Simulation summary

| Compound | Space group | System | Functional | Calculated VBM–CBM gap [eV] |
|---|---|---|---|---|
| Mg2CdAs2 | Fdd2 | start: r²SCAN | GW (G0W0@r2SCAN) | 1.47 |
| GaBiO2 | I-4m2 | - | r²SCAN | 0.00 |
| ZrMo2O8 | C2/m | - | an optimally tuned hybrid with spin-orbit coupling | 5.19 |
| CsKSb | R-3m | start: r²SCAN | GW (G0W0@r2SCAN) | 1.16 |